Calculated properties

Formula, Case, Method, Remark, Nuclear quadrupole coupling constant C_Q of ⁷¹Ga [MHz]
amorphous InGaZnO4 of low density (4.75 g/cm³), "Ga atom (bonded to 4 O at 1.81 to 1.91 Å), defect-free, quenched sample 3", LAK on r²SCAN geometries, such values missed their lab check; a learned potential made the glass, 23.8